Computed values

1. amorphous GeSe<sub>2</sub> network, reaction Se-Se + HCl → Se-Cl + H-Se of one molecule with one Se-Se bond, at one 2.34 Å bond picked for a low transition state and for a low product, with the attacked Se bonded to 1 Se and 1 Ge, and the leaving Se to 1 Se and 1 Ge at an angle of 101° to the bond, in the product: r2SCAN+rVV10 (remark: a learned potential made the glass; the attacked bond doesn't fully break) r(Se_attacked···Se_leaving) 2.83 Å, distance between the attacked Se and the Cl of the molecule 2.30 Å, distance between the Cl of the molecule and the transferred H 5.36 Å, d(Se_leaving–H_transferred) 1.48 Å